Task: estimate the DFT (PBE) result for neutral Al on the P site (next to 4 Ga) in Ga3AlP4 (Pmm2) (32-atom supercell, referenced to the pure elements) (remark: doubtful: it includes the strain energy of another functional's geometry).
Answer: formation enthalpy 3.44 eV

Task: estimate the r2SCAN+rVV10 result for a neutral C monovacancy in α-tantalum hemicarbide (P-3m1) (27-atom supercell, C-rich conditions) (remark: doubtful: it includes the strain energy of another functional's geometry).
Answer: formation enthalpy 3.39 eV

Task: estimate the PBE+D3(BJ) result for a neutral N interstitial in InGaAlN3 (P3m1) (36-atom cell, from the pure elements) (remark: doubtful: it includes the strain energy of another functional's geometry).
Answer: formation enthalpy 2.75 eV

Q: What does DFT (PBE) give for a neutral Se vacancy (next to 1 Hf and 2 Zr) in HfZrSe4 (I-4m2) (30-atom cell, from the pure elements)?
A: The formation enthalpy is 2.28 eV.